We ran G0W0@ωB97X-D3(BJ)//ωB97X-D3(BJ) on gaseous CoH(cod) (name: (1,5-cyclooctadiene)hydridocobalt) (remark: not checked against measurements; a ground state's spin is unsure) and found that its ionisation energy of occupied level 1, counted from the highest, degenerate levels grouped is 6.9 eV, its ionisation energy of occupied level 2, counted from the highest, degenerate levels grouped is 7.1 eV, its ionisation energy of occupied level 3, counted from the highest, degenerate levels grouped is 7.1 eV, its ionisation energy of occupied level 4, counted from the highest, degenerate levels grouped is 7.4 eV, its ionisation energy of occupied level 5, counted from the highest, degenerate levels grouped is 8.3 eV and its ionisation energy of occupied level 6, counted from the highest, degenerate levels grouped is 8.4 eV.
We ran G0W0@ωB97X-D3(BJ)//ωB97X-D3(BJ) on gaseous PH2(hmds) (name: (bis(trimethylsilyl)amino)phosphine) and found that its ionisation energy of occupied level 1, counted from the highest, degenerate levels grouped is 9.1 eV, its ionisation energy of occupied level 2, counted from the highest, degenerate levels grouped is 9.3 eV, its ionisation energy of occupied level 3, counted from the highest, degenerate levels grouped is 10.8 eV, its ionisation energy of occupied level 4, counted from the highest, degenerate levels grouped is 11.5 eV, its ionisation energy of occupied level 5, counted from the highest, degenerate levels grouped is 12.2 eV and its ionisation energy of occupied level 6, counted from the highest, degenerate levels grouped is 13.1 eV.
We ran G0W0@ωB97X-D3(BJ)//ωB97X-D3(BJ) on gaseous SiMe2 (name: dimethylsilicon) and found that its ionisation energy of occupied level 1, counted from the highest, degenerate levels grouped is 8.3 eV, its ionisation energy of occupied level 2, counted from the highest, degenerate levels grouped is 11.0 eV, its ionisation energy of occupied level 3, counted from the highest, degenerate levels grouped is 13.9 eV, its ionisation energy of occupied level 4, counted from the highest, degenerate levels grouped is 14.6 eV and its ionisation energy of occupied level 5, counted from the highest, degenerate levels grouped is 15.4 eV.
When gaseous Zn(dmp)2 (name: bis(3-dimethylaminopropyl)zinc) is calculated with G0W0@ωB97X-D3(BJ)//ωB97X-D3(BJ), the ionisation energy of occupied level 1, counted from the highest, degenerate levels grouped is 7.6 eV.
We ran G0W0@ωB97X-D3(BJ)//ωB97X-D3(BJ) on gaseous ZnCl(OiPr) (name: chloro(isopropoxo)zinc) and found that its ionisation energy of occupied level 1, counted from the highest, degenerate levels grouped is 10.1 eV.
When gaseous SiFClBrI (name: bromochlorofluoroiodosilane) is calculated with G0W0@ωB97X-D3(BJ)//ωB97X-D3(BJ), the ionisation energy of occupied level 1, counted from the highest, degenerate levels grouped is 10.5 eV, the ionisation energy of occupied level 2, counted from the highest, degenerate levels grouped is 11.7 eV, the ionisation energy of occupied level 3, counted from the highest, degenerate levels grouped is 12.2 eV, the ionisation energy of occupied level 4, counted from the highest, degenerate levels grouped is 13.0 eV, the ionisation energy of occupied level 5, counted from the highest, degenerate levels grouped is 13.6 eV and the ionisation energy of occupied level 6, counted from the highest, degenerate levels grouped is 14.1 eV.
When gaseous SeHF (name: fluorohydridoselenium) is calculated with G0W0@ωB97X-D3(BJ)//ωB97X-D3(BJ), the ionisation energy of occupied level 1, counted from the highest, degenerate levels grouped is 9.9 eV, the ionisation energy of occupied level 2, counted from the highest, degenerate levels grouped is 13.3 eV, the ionisation energy of occupied level 3, counted from the highest, degenerate levels grouped is 15.7 eV, the ionisation energy of occupied level 4, counted from the highest, degenerate levels grouped is 15.8 eV and the ionisation energy of occupied level 5, counted from the highest, degenerate levels grouped is 16.7 eV.
When gaseous Y(NMe2)2(OH) (name: bis(dimethylamido)(hydroxo)yttrium) is calculated with G0W0@ωB97X-D3(BJ)//ωB97X-D3(BJ) (remark: not checked against measurements), the ionisation energy of occupied level 1, counted from the highest, degenerate levels grouped is 7.7 eV, the ionisation energy of occupied level 2, counted from the highest, degenerate levels grouped is 8.0 eV, the ionisation energy of occupied level 3, counted from the highest, degenerate levels grouped is 9.9 eV, the ionisation energy of occupied level 4, counted from the highest, degenerate levels grouped is 10.5 eV, the ionisation energy of occupied level 5, counted from the highest, degenerate levels grouped is 11.0 eV and the ionisation energy of occupied level 6, counted from the highest, degenerate levels grouped is 12.6 eV.
We ran G0W0@ωB97X-D3(BJ)//ωB97X-D3(BJ) on gaseous Pd(O2CH) (name: (formato)palladium) (remark: not checked against measurements) and found that its ionisation energy of occupied level 1, counted from the highest, degenerate levels grouped is 9.6 eV, its ionisation energy of occupied level 2, counted from the highest, degenerate levels grouped is 9.6 eV, its ionisation energy of occupied level 3, counted from the highest, degenerate levels grouped is 10.0 eV, its ionisation energy of occupied level 4, counted from the highest, degenerate levels grouped is 10.2 eV, its ionisation energy of occupied level 5, counted from the highest, degenerate levels grouped is 10.6 eV and its ionisation energy of occupied level 6, counted from the highest, degenerate levels grouped is 11.0 eV.
When gaseous MeCpH (name: 1-methylcyclopentadiene) is calculated with G0W0@ωB97X-D3(BJ)//ωB97X-D3(BJ), the ionisation energy of occupied level 1, counted from the highest, degenerate levels grouped is 8.3 eV, the ionisation energy of occupied level 2, counted from the highest, degenerate levels grouped is 10.8 eV, the ionisation energy of occupied level 3, counted from the highest, degenerate levels grouped is 12.1 eV, the ionisation energy of occupied level 4, counted from the highest, degenerate levels grouped is 12.5 eV, the ionisation energy of occupied level 5, counted from the highest, degenerate levels grouped is 12.8 eV and the ionisation energy of occupied level 6, counted from the highest, degenerate levels grouped is 13.6 eV.
When gaseous As(NH2)(OtBu)2 (name: aminobis(tert-butoxy)arsine) is calculated with G0W0@ωB97X-D3(BJ)//ωB97X-D3(BJ), the ionisation energy of occupied level 1, counted from the highest, degenerate levels grouped is 9.0 eV, the ionisation energy of occupied level 2, counted from the highest, degenerate levels grouped is 9.9 eV, the ionisation energy of occupied level 3, counted from the highest, degenerate levels grouped is 10.2 eV, the ionisation energy of occupied level 4, counted from the highest, degenerate levels grouped is 10.3 eV, the ionisation energy of occupied level 5, counted from the highest, degenerate levels grouped is 10.9 eV and the ionisation energy of occupied level 6, counted from the highest, degenerate levels grouped is 11.9 eV.
When gaseous SiF(NH2)3 (name: triaminofluorosilane) is calculated with G0W0@ωB97X-D3(BJ)//ωB97X-D3(BJ), the ionisation energy of occupied level 1, counted from the highest, degenerate levels grouped is 9.8 eV, the ionisation energy of occupied level 2, counted from the highest, degenerate levels grouped is 10.5 eV, the ionisation energy of occupied level 3, counted from the highest, degenerate levels grouped is 11.0 eV, the ionisation energy of occupied level 4, counted from the highest, degenerate levels grouped is 14.0 eV, the ionisation energy of occupied level 5, counted from the highest, degenerate levels grouped is 14.0 eV and the ionisation energy of occupied level 6, counted from the highest, degenerate levels grouped is 15.4 eV.
We ran G0W0@ωB97X-D3(BJ)//ωB97X-D3(BJ) on gaseous BCl2(Me-amd) (name: dichloro(N,N'-dimethylacetamidinato)borane) and found that its ionisation energy of occupied level 1, counted from the highest, degenerate levels grouped is 9.0 eV, its ionisation energy of occupied level 2, counted from the highest, degenerate levels grouped is 10.3 eV, its ionisation energy of occupied level 3, counted from the highest, degenerate levels grouped is 10.7 eV, its ionisation energy of occupied level 4, counted from the highest, degenerate levels grouped is 10.9 eV, its ionisation energy of occupied level 5, counted from the highest, degenerate levels grouped is 11.8 eV and its ionisation energy of occupied level 6, counted from the highest, degenerate levels grouped is 12.8 eV.
When gaseous WH2F2 (name: difluorodihydridotungsten) is calculated with G0W0@ωB97X-D3(BJ)//ωB97X-D3(BJ) (remark: not checked against measurements; a ground state's spin is unsure), the ionisation energy of occupied level 1, counted from the highest, degenerate levels grouped is 8.6 eV, the ionisation energy of occupied level 2, counted from the highest, degenerate levels grouped is 9.3 eV, the ionisation energy of occupied level 3, counted from the highest, degenerate levels grouped is 12.2 eV, the ionisation energy of occupied level 4, counted from the highest, degenerate levels grouped is 12.6 eV, the ionisation energy of occupied level 5, counted from the highest, degenerate levels grouped is 12.7 eV and the ionisation energy of occupied level 6, counted from the highest, degenerate levels grouped is 13.2 eV.
We ran G0W0@ωB97X-D3(BJ)//ωB97X-D3(BJ) on gaseous CH2=NH (name: methanimine) and found that its ionisation energy of occupied level 1, counted from the highest, degenerate levels grouped is 10.9 eV, its ionisation energy of occupied level 2, counted from the highest, degenerate levels grouped is 12.5 eV, its ionisation energy of occupied level 3, counted from the highest, degenerate levels grouped is 15.5 eV and its ionisation energy of occupied level 4, counted from the highest, degenerate levels grouped is 17.5 eV.
We ran G0W0@ωB97X-D3(BJ)//ωB97X-D3(BJ) on gaseous MgCl(SH) (name: chloro(sulfanyl)magnesium) and found that its ionisation energy of occupied level 1, counted from the highest, degenerate levels grouped is 9.9 eV.
We ran G0W0@ωB97X-D3(BJ)//ωB97X-D3(BJ) on gaseous AsHI (name: hydridoiodoarsenic) (remark: not checked against measurements) and found that its ionisation energy of occupied level 1, counted from the highest, degenerate levels grouped is 8.7 eV, its ionisation energy of occupied level 2, counted from the highest, degenerate levels grouped is 9.7 eV, its ionisation energy of occupied level 3, counted from the highest, degenerate levels grouped is 10.2 eV, its ionisation energy of occupied level 4, counted from the highest, degenerate levels grouped is 11.0 eV, its ionisation energy of occupied level 5, counted from the highest, degenerate levels grouped is 11.1 eV and its ionisation energy of occupied level 6, counted from the highest, degenerate levels grouped is 11.3 eV.
We ran G0W0@ωB97X-D3(BJ)//ωB97X-D3(BJ) on gaseous TeMe(OSiMe3) (name: methyl(trimethylsiloxo)tellurium) and found that its ionisation energy of occupied level 1, counted from the highest, degenerate levels grouped is 7.8 eV.
We ran G0W0@ωB97X-D3(BJ)//ωB97X-D3(BJ) on gaseous Rh(PF3) (name: (trifluorophosphine)rhodium) (remark: not checked against measurements) and found that its ionisation energy of occupied level 1, counted from the highest, degenerate levels grouped is 7.8 eV, its ionisation energy of occupied level 2, counted from the highest, degenerate levels grouped is 8.4 eV, its ionisation energy of occupied level 3, counted from the highest, degenerate levels grouped is 9.0 eV, its ionisation energy of occupied level 4, counted from the highest, degenerate levels grouped is 9.3 eV, its ionisation energy of occupied level 5, counted from the highest, degenerate levels grouped is 9.8 eV and its ionisation energy of occupied level 6, counted from the highest, degenerate levels grouped is 10.1 eV.
We ran G0W0@ωB97X-D3(BJ)//ωB97X-D3(BJ) on gaseous BH3(CO) (name: carbonyltrihydridoboron) and found that its ionisation energy of occupied level 1, counted from the highest, degenerate levels grouped is 12.4 eV, its ionisation energy of occupied level 2, counted from the highest, degenerate levels grouped is 14.2 eV, its ionisation energy of occupied level 3, counted from the highest, degenerate levels grouped is 17.7 eV and its ionisation energy of occupied level 4, counted from the highest, degenerate levels grouped is 19.3 eV.
When gaseous Nb(OEt)4 (name: tetraethoxoniobium) is calculated with G0W0@ωB97X-D3(BJ)//ωB97X-D3(BJ) (remark: not checked against measurements), the ionisation energy of occupied level 1, counted from the highest, degenerate levels grouped is 6.1 eV, the ionisation energy of occupied level 2, counted from the highest, degenerate levels grouped is 9.9 eV, the ionisation energy of occupied level 3, counted from the highest, degenerate levels grouped is 10.1 eV, the ionisation energy of occupied level 4, counted from the highest, degenerate levels grouped is 10.3 eV, the ionisation energy of occupied level 5, counted from the highest, degenerate levels grouped is 10.6 eV and the ionisation energy of occupied level 6, counted from the highest, degenerate levels grouped is 10.9 eV.
When gaseous Cr(CO)4(PH3) (name: tetracarbonyl(phosphine)chromium) is calculated with G0W0@ωB97X-D3(BJ)//ωB97X-D3(BJ) (remark: not checked against measurements), the ionisation energy of occupied level 1, counted from the highest, degenerate levels grouped is 7.4 eV, the ionisation energy of occupied level 2, counted from the highest, degenerate levels grouped is 7.6 eV, the ionisation energy of occupied level 3, counted from the highest, degenerate levels grouped is 11.7 eV, the ionisation energy of occupied level 4, counted from the highest, degenerate levels grouped is 13.6 eV, the ionisation energy of occupied level 5, counted from the highest, degenerate levels grouped is 13.7 eV and the ionisation energy of occupied level 6, counted from the highest, degenerate levels grouped is 14.0 eV.
We ran G0W0@ωB97X-D3(BJ)//ωB97X-D3(BJ) on gaseous CCl2Br2 (name: dibromodichloromethane) and found that its ionisation energy of occupied level 1, counted from the highest, degenerate levels grouped is 10.7 eV, its ionisation energy of occupied level 2, counted from the highest, degenerate levels grouped is 11.0 eV, its ionisation energy of occupied level 3, counted from the highest, degenerate levels grouped is 11.7 eV, its ionisation energy of occupied level 4, counted from the highest, degenerate levels grouped is 11.9 eV, its ionisation energy of occupied level 5, counted from the highest, degenerate levels grouped is 12.2 eV and its ionisation energy of occupied level 6, counted from the highest, degenerate levels grouped is 13.0 eV.
When gaseous Si(nPr)(OMe)3 (name: trimethoxy(propyl)silane) is calculated with G0W0@ωB97X-D3(BJ)//ωB97X-D3(BJ), the ionisation energy of occupied level 1, counted from the highest, degenerate levels grouped is 10.3 eV, the ionisation energy of occupied level 2, counted from the highest, degenerate levels grouped is 10.9 eV, the ionisation energy of occupied level 3, counted from the highest, degenerate levels grouped is 11.4 eV, the ionisation energy of occupied level 4, counted from the highest, degenerate levels grouped is 11.6 eV, the ionisation energy of occupied level 5, counted from the highest, degenerate levels grouped is 12.0 eV and the ionisation energy of occupied level 6, counted from the highest, degenerate levels grouped is 12.1 eV.